DFT results

With r2SCAN+rVV10, we obtain for a neutral Nd vacancy in Nd4PmTm3Se8 (R-3m) (site 9e at 0.5 0 0, Nd-rich) a unrelaxed formation energy of 1.17 eV. With r2SCAN, we obtain for a neutral N vacancy in Ta6C3N (R3) (N-rich) a unrelaxed formation energy of 2.66 eV and a change of net moment of 0.0 μB. With r2SCAN, we obtain for the point defect V_Zn^0 in ordered Cd0.25Zn0.75O (P3m1, trigonal) (1b site (1/3, 2/3, 0.26), Zn-rich conditions) a unrelaxed formation energy of 6.56 eV. Calculations on the point defect V_Nb^0 in cubic BaNbO3 (μ_Nb at the Nb-rich limit) with r2SCAN yield a unrelaxed formation energy of 6.27 eV and a change of net moment of 0.0 μB. Calculations on the point defect V_P^0 in chalcopyrite MgSnP2 (μ_P at the P-rich limit) with r2SCAN yield a unrelaxed formation energy of 2.50 eV and a change of net moment of 1 μB. With r2SCAN+rVV10, we obtain for the point defect V_Nb^0 in LuNb6Cl18 (R-3, rhombohedral) (μ_Nb at the Nb-rich limit) a unrelaxed formation energy of 5.76 eV and a change of net moment of -1 μB. Calculations on the point defect V_Pd^0 in CsCl-type PdCu (μ_Pd at the Pd-rich limit) with r2SCAN yield a unrelaxed formation energy of 1.58 eV and a change of net moment of 0.0 μB. With r2SCAN, we obtain for the point defect V_O^0 in mullite-type Bi2Al4O9 (4g site at (0.14, 0.07, 0), under O-rich conditions) a unrelaxed formation energy of 5.74 eV and a change of net moment of 0.0 μB.